{"compound": "magnesium tetraboride (MgB₄)", "space_group": "Pnma, No. 62", "system": "Pd_Mg center, site fraction 1/8", "method": "SCAN", "calculated widest gap near the Fermi level [eV]": 0.427, "calculated gap between filled and empty levels [eV]": 0.000}
{"compound": "yttrium indium selenide (YInSe₂)", "space_group": "R3̄m, No. 166", "system": "Ba_Y center, site fraction 1/7", "method": "r2SCAN meta-GGA", "calculated widest gap near the Fermi level [eV]": 1.040, "calculated gap between filled and empty levels [eV]": 0.000}